Calculated properties

Task: estimate the rev-vdW-DF2 result for NO adsorbed on Si-terminated CoSi2(111) precovered with 2.7 O per nm² (1.12 nm² cell) (remark: the surface itself rearranges).
Answer: shortest N–Si bond length between adsorbate and surface 1.84 Å, shortest N–Co bond length between adsorbate and surface 1.98 Å, shortest O–Si bond length between adsorbate and surface 1.76 Å and adsorbate N–O bond length 1.46 Å